{"compound": "NaYCdN₂", "space_group": "P-4m2, no. 115", "method": "PBEsol", "formation energy [eV atom⁻¹]": -0.35}
{"compound": "NbBSi₂", "space_group": "R3m, no. 160", "method": "WC", "remark": "doubtful: it includes the strain energy of another functional's geometry", "formation energy [eV atom⁻¹]": 0.04}
{"compound": "TiTaHfCo₉", "space_group": "P4mm, no. 99", "method": "PBEsol", "formation energy [eV atom⁻¹]": -0.27}
{"compound": "PdSi2", "space_group": "I4/mcm", "method": "r²SCAN", "remark": "doubtful: it includes the strain energy of another functional's geometry", "formation energy [eV atom⁻¹]": -0.01}